Simulation summary

Within HSEsol, Pb substituting for Si (9-fold site) in α-Ta5Si3 (I4/mcm) (8.33% Pb) is found to have a density of states N(E) averaged over approximately EF ± 0.4 eV of 0.299 states/eV per atom.
Within DFT-r2SCAN, a (110)-oriented monoclinic MnGa2O4 surface (C2/m, No. 12) (14.3 Å thin film) (remark: not the ground state) is found to have a largest atomic spin magnetic moment of 4.370 Bohr magnetons.